First-principles data

Crystal; Space group; Method; Remark; Magnetic moment [Bohr magnetons per atom]
SrCaS2; P4/mmm; r2SCAN+rVV10; -; 0.00
monoclinic strontium calcium aluminum nitride SrCa2Al2N4; Cc, #9; DFT (r2SCAN); -; 0.00
monoclinic cadmium palladium telluride Cd15PdTe15; Pc, #7; DFT (r2SCAN); -; 0.00
monoclinic La2O5Si; -; DFT (r2SCAN); -; 0.00
tetragonal CsHf4Si10Te2Ti2; P-4m2, #115; r2SCAN+rVV10; -; 0.00
tetragonal AcNiGa intermetallic; P4/nmm, #129; DFT (r2SCAN); -; 0.00
rhombohedral Ba3Hf2NbO12Ta; R3m, #160; hybrid DFT (HSE06); -; 0.00
tetragonal tin telluride SnTe; I4/m, #87; r2SCAN+rVV10; -; 0.00
RbNi12CuZn9Sb2; P4mm; DFT (r2SCAN); -; 0.00
orthorhombic platinum gallium germanide Pt2GaGe; Pmc21, #26; DFT (r2SCAN); -; 0.00
ScTa3N6; P1; DFT (r2SCAN); -; 0.00
triclinic As7Fe2NiRhSb; P1, #1; DFT (r2SCAN); -; 0.00
hexagonal strontium copper vanadium oxide Sr5CuV3O13; P63/m, #176; DFT (r2SCAN); -; 0.00
hexagonal AgB3O5; P-62c, #190; DFT (r2SCAN); -; 0.00
monoclinic scandium cobalt silicide Sc2CoSi2; C2/m, #12; DFT (r2SCAN); the magnetic order is undecided; 0.03
monoclinic strontium rhodium tin oxide Sr4RhSn2O10; P21/c, #14; DFT (r2SCAN); the magnetic order is undecided; 0.06